Computed values

With r2SCAN+rVV10 + transition-state theory with a kT/h prefactor, we obtain for regular network Hf-O bond near the interface of a-SiO2 with an a-HfO2 overlayer (2.1 Å into the amorphous HfO2 from interface 1, total charge 0, reaction: Hf-O + HF → Hf-F + H-O) (remark: one path at one site in one model; not checked against measurements) a log₁₀ of the forward reaction rate (s⁻¹) including zero-point energy at 125 °C of -1.5 and a log₁₀ of the forward reaction rate (s⁻¹) including zero-point energy at 400 °C of 4.6.
Calculations on HF2⁻ attack on a GeH3-SiH3 cluster representing SiGe with Ge–Si bond rupture in aqueous medium (3 further explicit waters, etchant at 1 mol/L, direct path with no adduct) with r2SCAN-D4/SMD//B3LYP-D4 (remark: this method missed its lab check) yield a Gibbs energy change ΔG for forming the prereaction complex from the separated reactants at 25 °C of 25.9 kJ/mol, a Gibbs energy at 25 °C of the activated complex (forming Ge···F, breaking Ge···Si, transfer of H) minus that of the isolated reactants of 159.5 kJ/mol and a Gibbs free energy of the product complex relative to the separated reactants at 25 °C of 20.2 kJ/mol.
With r2SCAN-D4//ωB97X-D3(BJ), we obtain for the H⁻ + In channel in DEA to gaseous InH (remark: not checked against measurements) a thermochemical threshold at 0 K of 1.74 eV.
With rev-vdW-DF2//r2SCAN+rVV10, we obtain for the reaction O-H* + HfCp(NMe2)3 → O-Hf(C5H5)(NMe2)2* + HNMe2 (HfCp(NMe2)3 = (cyclopentadienyl)tris(dimethylamido)hafnium) on a-SiO2 with an OH site density of 4.1 sites/nm² (1.45 nm² cell) (remark: r2SCAN+rVV10 missed its lab check on barriers; one patch of a glass that a learned potential made; the slab has a lower form) an ETS relative to the separated reactants of -1.46 eV and a greatest barrier out of a local minimum on the reaction path of 0.26 eV.
Calculations on an O atom (bonded to 4 Zn; to 3 Zn without the defect; 3.11 Å from the defect) at an O vacancy holding two H (charge 0; as two H on metals; the missing O was bonded to 1 Ga and 3 Zn; nearest metals Zn at 2.0 Å, Zn at 2.1 Å, Ga at 2.6 Å, Zn at 2.8 Å and Zn at 3.3 Å) in amorphous oxide with a metal composition of In:Ga:Zn = 1:3:6 with HSE06 on r2SCAN geometries (remark: such values missed their lab check; a learned potential made the glass) yield a nuclear quadrupole coupling constant C_Q of ¹⁷O of -3.03 MHz.
With transition-state theory on r2SCAN-D4//PBE0-D3(BJ), we obtain for the gas-phase reaction V(OMe)4 + H2O → V(OH)(OMe)3 + MeOH (remark: not checked against measurements; the saddle lies below the separated products; the barrier from the reactants' complex may be much higher) a log10 of the pseudo-first-order rate constant in s⁻¹ at 100 Pa of co-reactant and 200 °C of 0.8, a log10 of the pseudo-first-order rate constant in s⁻¹ at 100 Pa of co-reactant and 300 °C of 1.1 and a log10 of the pseudo-first-order rate constant in s⁻¹ at 100 Pa of co-reactant and 400 °C of 1.3.
With optB88-vdW//rev-vdW-DF2, we obtain for the reaction 13/15 Al3Ta(s) + TaBr5(g) → 14/15 Ta2Al(s) + 5/3 AlBr3(g) (remark: this method missed its lab check, putting depositions too far uphill) an E_elec(products) − E_elec(reactants) of -0.70 eV, a Gibbs free energy of reaction at 200 °C and 1 bar partial pressure of each gas of -1.34 eV, a Gibbs free energy of reaction at 300 °C and 1 bar partial pressure of each gas of -1.46 eV and a Gibbs free energy of reaction at 400 °C and 1 bar partial pressure of each gas of -1.59 eV.
With r2SCAN-D4//ωB97X-D3(BJ), we obtain for the Ge⁺ + H⁻ ion-pair channel in gas-phase electron–GeH collisions (remark: not checked against measurements) a thermochemical threshold at 0 K of 10.08 eV.
Calculations on the reaction Rh(CH3C(O)CHC(CH2)O)(acac)2* → Rh(acac)2* + CH3C(O)CHC(CH2)O* on Si-terminated MnP-type RhSi(011) (axes b < a < c) (acac: acetylacetonate) with RPBE//rev-vdW-DF2 (remark: this method puts whole depositions too far uphill) yield a ΔrE for separately adsorbed species of -1.45 eV.
Calculations on the Si(CF3)Cl2⁻ + Cl dissociation channel of electron attachment to an isolated Si(CF3)Cl3 molecule with CCSD(T)//ωB97X-D3(BJ) (remark: not checked against measurements) yield a thermochemical threshold at 0 K of 1.66 eV.
With RPBE//rev-vdW-DF2, we obtain for the reaction Mo(PhMe)2* + O* → Mo(cyclo[C(CH2)CHCHCHCHCH])(PhMe)* + OH* on Mo(110) (remark: this method puts whole depositions too far uphill) a ΔrE for separately adsorbed species of -0.97 eV.
With scalar-relativistic Hartree-Fock, we obtain for the O + Xe system (two neutral atoms in free space) (lowest electronic state found, relative to the separate atoms) (remark: not checked against measurements) a V(r = 1.8 Å) of 3.358 eV, a V(r = 2 Å) of 2.811 eV, a V(r = 2.2 Å) of 1.664 eV, a V(r = 2.4 Å) of 0.940 eV, a V(r = 2.6 Å) of 0.514 eV and a V(r = 2.8 Å) of 0.274 eV.
With HSE06-D3(BJ)//r2SCAN+rVV10, we obtain for the reaction Ga* + 3 F* + CH4(g) → Ga vacancy + GaF2(CH3)(g) + HF(g) at a top Ga atom (originally bonded to 5 F) on amorphous GaF3 (1.39 nm² cell) (remark: r2SCAN+rVV10 missed its lab check on which materials etch; one site of one small amorphous model) an overall reaction energy, normalized per atom removed of 3.23 eV.
With r2SCAN+rVV10, we obtain for SiH3(NMe2) adsorbed on bare GaAs(110) (coverage 0.74 per nm², intact) a surface deformation energy of 0.33 eV, an adsorbate distortion energy of 0.26 eV, an adsorbate-surface interaction energy relative to the deformed fragments of -1.55 eV and a change in nonlocal dispersion energy on adsorption of -0.39 eV.
With r²SCAN, we obtain for SrCu4As2 [R-3m] a hexagonal lattice constant a of 4.155 Å and a c_hex of 23.619 Å.
Calculations on an In atom (bonded to 5 O; 3.27 Å from the defect) at an O vacancy holding one H (charge +1; as H on metal; the missing O was bonded to 3 In; nearest metals In at 2.1 Å, In at 2.1 Å, In at 2.6 Å, In at 3.3 Å and Zn at 3.5 Å) in amorphous oxide with a metal composition of In:Ga:Zn = 2:1:2 with LAK on r2SCAN geometries (remark: such values missed their lab check, which had only other elements; a learned potential made the glass) yield an indium-115 quadrupolar coupling C_Q of 173 MHz.
Calculations on the clean m-HfO2(-111) surface with an adsorbed Ta_5 cluster (lowest form found, unreacted with the surface) with r2SCAN+rVV10 (remark: this method missed its lab check; rests on an intact structure that is metastable against reacting with the surface) yield an island binding energy per atom with respect to well-separated adatoms (> 0 if bound) of 2.43 eV, an adatom detachment energy (one atom, final state an isolated adatom) of 3.36 eV and a ΔE of fission into supported clusters of size 3 and 2 of 3.63 eV.
Calculations on an O atom (neighbours Zn at 1.93 Å (which has 3 O), Zn at 1.96 Å (4 O), Zn at 1.98 Å (4 O), In at 2.35 Å (6 O); 2.64 Å from the defect) at interstitial H (charge 0; as H on metal; nearest metals Zn at 1.8 Å, Zn at 1.8 Å, In at 3.0 Å, In at 3.1 Å and Zn at 3.2 Å) in amorphous In-Zn oxide (In:Zn = 1:2) with HSE06 on r2SCAN geometries (remark: a learned potential made the glass; the structure isn't a minimum in HSE06; this form is never the stable one in HSE06) yield an A_iso(¹⁷O) of -15.2 MHz, a smallest-magnitude principal value of the ¹⁷O hyperfine tensor of -0.2 MHz, a ¹⁷O HFC tensor principal value of intermediate magnitude of -0.5 MHz and a principal value of A(¹⁷O) with the largest magnitude of -44.9 MHz.
With PBEsol on rescaled r2SCAN geometries, we obtain for C trapped at a vacancy of N in TaN [P-6m2] (C next to 6 Ta, including the vacancy's formation, C taken from diamond, removed N referred to the pure element) (remark: not checked against measurements) a dissolution energy neglecting zero-point vibrations of 1.64 eV.
Calculations on Zr(NEtMe)4 adsorbed on fluorinated wurtzite ZnO(10-10), with 11.9 F per nm² (coverage 0.50 per nm², intact) with rev-vdW-DF2//r2SCAN+rVV10 (remark: not checked against measurements; the surface is metastable, as it has a lower form; a bond of the surface opens) yield an adsorption energy E_ads (negative = exothermic) of -2.56 eV.
Calculations on a Ca interstitial in c-Si (net spin 0 μB at charge +2 and 1 μB at charge +1) with DD-r2SCAN (remark: such values missed their lab check) yield a FWHM at 0 K of the luminescence from electron capture by a centre of charge +2 of 0.06 eV and a photoluminescence linewidth at 0 K for recombination of a valence-band hole with the defect in charge state +1 of 0.07 eV.
Calculations on VIr3 [Pm-3m] (r2SCAN structure) with LAK yield a vF (Fermi-surface average) of 6.91 ×10⁵ m/s.
With LDA, we obtain for a parallel bilayer of MoS2 in AbA BcB stacking (at -2% biaxial strain, sites lettered from the bottom, anions in capitals) (remark: not checked against measurements) a valence band maximum with respect to the top-surface vacuum level of -5.833 eV and an EC − E_vac,top of -4.526 eV.
Calculations on F-43m SiGe containing 3.7×10²⁰ cm⁻³ of Ga_Si defects (1.56% of Si sites) (ordered alloy, periodic array of neutral dopants, at the undoped r2SCAN lattice, no spin-orbit coupling) with LAK on r2SCAN geometries (remark: not checked against measurements) yield a number of free holes contributed by each dopant atom of 1.
Calculations on the intrinsic SF on (111) in AlN [F-43m] with r2SCAN with an RPA correction yield a fault energy per unit area of -169 mJ/m².
Calculations on an In atom (neighbours O at 2.12, 2.14, 2.21, 2.28 and 2.37 Å; H at 1.82 Å; nearest metal Zn at 3.06 Å; 1.82 Å from the defect) at interstitial H (charge -1; as H on metal; nearest metals In at 1.8 Å, In at 2.0 Å, Ga at 2.1 Å, In at 2.6 Å and In at 3.5 Å) in amorphous oxide with a metal composition of In:Ga:Zn = 4:2:3 with r2SCAN ΔSCF (remark: not checked against measurements; a learned potential made the glass; usually not the lowest form at this charge; without the cell's charged background, about 0.2 eV higher per unit of positive charge) yield an In 3d core-level binding energy shift relative to the In average in the defect-free film of -0.23 eV.
Calculations on the initial uptake of tetrakis(dimethylamido)zirconium after the inhibitor (dimethylamino)trimethylsilane (100 Pa; a full layer wherever it stays) on bare Cu(111) versus amorphous SiO2 with 4.1 OH per nm² (precursor at 10 Pa) with transition-state theory on optB88-vdW//r2SCAN+rVV10 (no better than guessing on published processes) (remark: r2SCAN+rVV10 missed its lab check on sticking probabilities; first steps on ideal surfaces, not a film's selectivity; one patch of a glass that a learned potential made; the slab has a lower form; this approach missed its lab check on selectivity; uptake on Cu(111) may be too high; uptake on SiO2 may be too high) yield a log10 of the Cu(111)/SiO2 uptake rate ratio at 150 °C of 17.6 and a log10 of the Cu(111)/SiO2 uptake rate ratio at 250 °C of 16.1.
Calculations on Ni on Rh's site at the coherent twin boundary on (111) in Rh [Fm-3m] with r²SCAN (remark: this method missed its lab check) yield a change in fault energy per 1% of sites, estimated for a dilute random solid solution of -1.8 mJ/m².
With HSE06, we obtain for a Zr interstitial in m-ZrO2 (charge +1, spin 1/2, about C1 symmetry, nucleus: O with 4 Zr at 2.14 to 2.24 Å, 2.16 Å from the atom with the most spin) a ¹⁷O isotropic hyperfine coupling constant of 2.15 MHz, an axial component of the ¹⁷O hyperfine tensor, (A∥ − A_iso)/2 of -3.84 MHz, an e²qQ/h for ¹⁷O of 1.16 MHz, a ηQ of 0.24, an atomic spin population (Voronoi partitioning) of 0.044 electrons and a p-projected spin magnetization within the atom's PAW sphere of 0.002 electrons.
With r²SCAN, we obtain for decohesion at a (111) layer of iron atoms substituting for copper in Cu [Fm-3m] (4.52 Fe per nm² or 1 per 4 primitive cells of the plane, neutral cell, cut between atomic planes 2.06 Å apart) (remark: this method missed its lab check) a segregation energy per Fe atom from the bulk to the relaxed fracture surface (negative for an embrittler) of 0.04 eV and a change in relaxed work of separation ΔW_sep/W_sep,0 relative to the pure crystal of 0.9 %.
With HSE06, we obtain for interstitial Ga in wurtzite GaN [P63mc] (net spin 0 μB at charge +3 and 1 μB at charge +2) (remark: such barriers missed their lab check, and real ones can be far lower) a height of the crossing point above the initial-state minimum in the configuration coordinate diagram, hole capture at q = +2 of 0.65 eV.
With scalar-relativistic Hartree-Fock, we obtain for the Ag + Os system (two neutral atoms in free space) (lowest electronic state found, head-on collision, by centre-of-mass energy) (remark: not checked against measurements) a r_min(E = 300 eV) of 0.971 Å, a r_min(E = 1000 eV) of 0.737 Å and a r_min(E = 3000 eV) of 0.542 Å.